MoSeTe (Cm), sheet, 3 layers; DFT-LDA (remark: doubtful); VBM depth below vacuum: 4.46 eV